Task: estimate the r2SCAN+rVV10 result for Hf0.75Zr0.25O2 + 3.12 at.% Ba (cation basis), orthorhombic Pbca, antipolar, with 1.56% of O sites empty to balance the dopant charge (fully relaxed Hf23Zr8BaO63 supercell, one special quasi-random structure).
Answer: mean Bader charge of Ba 1.53 e, mean Bader charge of Hf 2.73 e, mean Bader charge of Zr 2.68 e and mean Bader charge of O -1.36 e